| compound | space group | case | method | remark | result |
|---|---|---|---|---|---|
| SnO2 cluster model Sn(OH)F2-OSn(OH)3 in the intermediate state of its Sn–O bond-breaking reaction with F⁻ in water | - | 3 further explicit waters, etchant at 1 mol/L, a path on which the metal first binds the new group; at this point: with the bond whole and a new group other than water on the metal | ωB97M-V/SMD//B3LYP-D4 | - | WBI(Sn–O_leaving) 0.39; central Sn atomic charge (IAO) 2.06 e; IAO charge on the leaving O -0.86 e |
| aqueous conversion of [Sn(HPO4)(OH)(H2O)]⁻ (distorted trigonal pyramidal, singlet, ligand bound by 1 phosphoryl O, protonated at phosphoryl O) to [Sn(HPO4)(OH)]⁻ (trigonal pyramidal, singlet, ligand bound by 2 phosphoryl O, protonated at phosphoryl O) | - | balanced by liquid water; ligand, in any protonation state: phosphate | r2SCAN-D4/SMD//B3LYP-D4 with no outer waters | not checked against measurements | Gibbs energy change under standard-state conditions at 25 °C 10.0 kJ/mol |
| C-type scandium oxide | - | N in an interstitial position, in the lowest-energy configuration along its migration path | GGA-PBEsol | a rival form or path lies close; not checked against measurements | lowest principal value of the elastic dipole tensor for q = +3, EF = E_VBM (positive = expansive) 12.6 eV; middle principal elastic dipole moment at charge +3, Fermi level at VBM (sign convention: positive expands the crystal) 15.2 eV; P_max(q = +3, EF = E_VBM), largest eigenvalue of the elastic dipole tensor (positive = expansion) 15.3 eV |
| amorphous indium gallium oxide with an atomic In:Ga ratio of 1:5 | - | Ga atom (bonded to 4 O; 2.88 Å from the defect) at interstitial H (charge -1; as H on metal; nearest metals Ga at 1.5 Å, Ga at 2.7 Å, Ga at 2.9 Å, In at 3.2 Å and Ga at 3.3 Å) | r²SCAN | such values missed their lab check; a learned potential made the glass; usually not the lowest form at this charge; includes a lasting rearrangement of the glass | C_Q(⁷¹Ga) -16.4 MHz; electric-field-gradient (EFG) asymmetry η 0.39 |
| α-cristobalite SiO2(101) with 4.9 F per nm², then modified (O replaced by 2 F: 3.7 per nm²) | - | recoil ejection of OSiF3 from the surface, 13.1 eV of recoil energy imparted along the outward normal to the entire OSiF3 moiety, attached via 1 O–Si bond with its O lying 2.54 Å beneath the topmost atom, 1.63 nm² simulation cell, 0 K, single run | r2SCAN molecular dynamics | - | net potential-energy increase ΔEp after 134.38 fs 9.37 eV |
| zinc-blende SiGe | - | Ag-on-Si substitution, an ordered alloy, charge +1, spin 1, about Cs symmetry, nucleus: Si with 4 Ge at 2.40 Å, 5.97 Å from the atom with the most spin, mean of 4 alike | PBEsol on HSE06 geometries | the isotropic part lacks core polarization | isotropic HFCC of ²⁹Si -4.13 MHz; silicon-29 dipolar hyperfine coupling constant (A∥ − A_iso)/2 -1.26 MHz |
| bare tetragonal SrTiO3(001), TiO2-ended | - | ordered monolayer of the alcohol C4H10O (R-OH → RO* + H*, R = butyl, H* on a surface anion) | BEEF-vdW on rev-vdW-DF2 geometries | this kind of calculation missed its lab check; at one density or more, protons moved, so the layer isn't quite the equation's product | energetically most favourable coverage on a per-molecule basis, of 3.3 and 4.95 3.30 molecules/nm² |
| ruthenium | Fm-3m, cubic | [111] compression with full transverse and shear relaxation | r²SCAN | - | min. phonon freq. (4% compressive strain, small-supercell q-points, excl. Γ acoustic modes, imaginary if < 0) 1.91 THz |